First-principles data

Task: estimate the HSE06 on r2SCAN+rVV10 geometries result for a Pca2_1 HfO₂ (011) slab in vacuum (4 cation layers) (polar axis c, with 3 H2O taken up on each face and 1 × (H⁺ taken off on the positive face and H⁺ added on the negative face) per 37 Å² cell) (remark: not checked against measurements; the bare film is only metastable; some molecules are loosely bound and turn easily; sensitive to the arrangement of H).
Answer: change in ionisation energy from the bare film (from the bulk band edge, mean of both faces) 0.09 eV

Q: What does one-shot HSE06 on r2SCAN+rVV10 orbitals and geometries give for a free-standing (001) slab of tetragonal (P42/nmc) ZrO₂ with 4 cation layers (indexed on a 3.6 × 3.6 × 5.2 Å cell, with 2 H2O taken up on each face per 26 Å² cell) (remark: not checked against measurements; it may have no barrier to the lower form; sensitive to the arrangement of H; only metastable)?
A: The change in ionisation energy from the bare film (from the bulk band edge, mean of both faces) is -2.62 eV.

Q: What does r2SCAN+rVV10 give for a free-standing (100) slab of tetragonal (P42/nmc) Hf₀.₅Zr₀.₅O₂ with 8 cation layers (indexed on a 3.6 × 3.6 × 5.2 Å cell, Hf and Zr in alternate planes, with 3 HF taken up on each face per 37 Å² cell) (remark: not checked against measurements; the bare film is only metastable; it may have no barrier to the lower form; sensitive to the arrangement of H; only metastable)?
A: The change in ionisation energy from the bare film (from the bulk band edge, mean of both faces) is 0.41 eV.